Simulation summary

K2PrCl5 in Pnma, (011)-oriented surface / r2SCAN+rVV10 (remark: 4f levels left out) / ionization energy: 6.90 eV
TiPtCu2 in Pm / r2SCAN / energy of formation: -0.52 eV/atom
ZnInSbTe in R-3m / r2SCAN+rVV10 / bulk modulus: 40 GPa
HoGaBr6 in C2/m / r2SCAN+rVV10 / energy of formation: -1.51 eV/atom
RbSiNH4F14 in I-4 / evGW0 from r2SCAN / least direct gap by evGW0: 11.38 eV
YIF8 in P-1 / r2SCAN+rVV10 / energy of formation: -2.83 eV/atom
V2MnCo3 in P-3m1, (10-10)-oriented surface / r2SCAN+rVV10 / work function: 4.21 eV
Mg3O2(SeO3) in P-1 / r2SCAN+rVV10 / density: 4.07 g/cm³ / energy above competing phases: 90 meV/atom / cohesive energy: 4.76 eV/atom
ScSn2Bi3 in Cm / r2SCAN+rVV10 / energy of formation: -0.21 eV/atom
manganese ferrite (MnFe2O4) in Cmcm, (023)-oriented surface / r2SCAN+U / surface energy: 1.08 J/m2
Ga5AlAs6 in P63cm / r2SCAN / net moment: 0.00 μB/atom
SnReCl6 in P-31c, (11-24) surface / r2SCAN+rVV10 / surface energy: 0.17 J/m2
GdSc4Fe5 in P4/m / r2SCAN / energy of formation: 0.09 eV/atom
CrNb12O9 in I4mm / r2SCANh / energy of formation: -1.75 eV/atom
Sc2TaNiOs4B2 in P4/mbm, plane: (0 0 1), along: 1 0 0 / r2SCAN / ideal shear strength of the (001) planes along a: 27.8 GPa / shear strain at the peak stress: 28 %
Li2HgSiTe4 in I-4 / HSE06 with spin-orbit coupling / calculated band gap: 2.08 eV